Computed values

Crystal & Symmetry & System & Theory & Calculated VBM–CBM gap [eV] \\
\hline
CuSbS & C2/m & at 3 GPa & r2SCAN meta-GGA & 0.00 \\